Calculated properties

formula & space group & system & theory & result \\
\hline
Cd3HgS2Te2 & P3m1 & +2% strain along [0001], no Poisson relaxation & MACE-MPA-0 (machine-learned potential) & lowest ω_opt(Γ) (< 0 if imaginary) 23.79 1/cm \\
Hg3BeSe2Te2 & R3m & - & r2SCAN & lowest ω_opt(Γ) (< 0 if imaginary) 14.12 1/cm \\
InAl3Sb2P2 & P3m1 & +1.5% uniaxial strain along [1-100] & HSE06 & lowest ω_opt(Γ) (< 0 if imaginary) 42.85 1/cm \\
gallium aluminum nitride (Ga2Al3N5) & R3m & at p = 6 GPa & r2SCAN & lowest ω_opt(Γ) (< 0 if imaginary) 99.15 1/cm; average lattice thermal conductivity at 300 K 152.7 W/(m·K); κ_lat ⊥ c at 300 K 185.7 W/(m·K); direction-averaged lattice contribution to the thermal conductivity at 300 K with every element isotopically pure 165.2 W/(m·K) \\
Mg-Cu-Ga compound Mg4CuGa & I422 & ε_biax = -1.5% in the (100) plane & PET-MAD-S 1.6 (machine-learned potential) & lowest ω_opt(Γ) (< 0 if imaginary) 120.5 1/cm \\
beryllium copper tin telluride (BeCu2SnTe4) & I-42m & - & PET-OMAD-S (machine-learned potential) & lowest ω_opt(Γ) (< 0 if imaginary) 54.97 1/cm \\
NbTi3Sb2P2 & P3m1 & +1.5% uniaxial strain along [0001] & r2SCAN & lowest ω_opt(Γ) (< 0 if imaginary) 95.54 1/cm \\
Ca4O3S & I-42m & at p = 12 GPa & PBEsol & lowest ω_opt(Γ) (< 0 if imaginary) 169.8 1/cm; mean high-frequency relative permittivity 4.251; zero-frequency electronic refractive index (directional average) 2.062; optical birefringence (extraordinary minus ordinary) -0.072 \\
hafnium titanium rhodium arsenide (Hf3TiRh4As4) & P-43m & - & PET-OMat-S (machine-learned potential) & lowest ω_opt(Γ) (< 0 if imaginary) 107.7 1/cm \\
D1a MoNi4 & - & +3% biaxial (001) strain at constant perpendicular cell length & HSE06 & lowest ω_opt(Γ) (< 0 if imaginary) 157.5 1/cm \\
GeF4 & I-43m & at 1 GPa & PBEsol+D3(BJ) & lowest ω_opt(Γ) (< 0 if imaginary) 150.1 1/cm \\
PtCoO2 delafossite & - & ε_biax = -1.2% in the (0001) plane & PET-MAD-S 1.6 (machine-learned potential) & lowest ω_opt(Γ) (< 0 if imaginary) 153.3 1/cm \\